DFT results

amorphous InGaZnO4, O atom (neighbours Zn at 1.96 Å (which has 4 O), Zn at 1.97 Å (4 O), In at 2.06 Å (4 O); 2.31 Å from the defect) at interstitial H (charge -1; as H on metal; nearest metals In at 1.8 Å, Zn at 2.0 Å, In at 2.2 Å, In at 2.7 Å and Zn at 2.8 Å) by LAK on r2SCAN geometries (remark: such values missed their lab check; a learned potential made the glass; usually not the lowest form at this charge) → quadrupole coupling C_Q of ¹⁷O -4.42 MHz, field-gradient asymmetry η 0.62